With DFT-PBE, we obtain for the Te1 Y1 (11-20) surface [P63/mmc, hexagonal] (4.2 Å thick) a calculated band gap of 0.00 eV. When bulk Te1 Y1 (Fm-3m) is measured, the band gap is 0 eV (a metal, no gap).